YSc2Zr (space group R-3m), spin-orbit: if heavy by linear response in r2SCAN => electron-phonon coupling λ in r2SCAN, with any correction for spin-orbit coupling 1.03
trigonal LiMg6B2 (space group P3m1), spin-orbit: if heavy by linear response in r2SCAN => electron-phonon coupling λ in r2SCAN, with any correction for spin-orbit coupling 0.32
cubic Zr3Nb2MoO (space group Fd-3m), spin-orbit: if heavy by linear response in r2SCAN => electron-phonon coupling λ in r2SCAN, with any correction for spin-orbit coupling 0.48
tetragonal Ti4MoC5 (space group I4/m), spin-orbit: if heavy by linear response in r2SCAN => electron-phonon coupling λ in r2SCAN, with any correction for spin-orbit coupling 0.66
tetragonal Zr2Nb2Zn (space group I4/mmm), spin-orbit: if heavy by linear response in r2SCAN => electron-phonon coupling λ in r2SCAN, with any correction for spin-orbit coupling 0.97
tetragonal BaAlGe3 (space group I4mm), spin-orbit: if heavy by linear response in r2SCAN => electron-phonon coupling λ in r2SCAN, with any correction for spin-orbit coupling 0.58
Y3Al5Si (space group P-62m), spin-orbit: if heavy by linear response in r2SCAN => electron-phonon coupling λ in r2SCAN, with any correction for spin-orbit coupling 0.32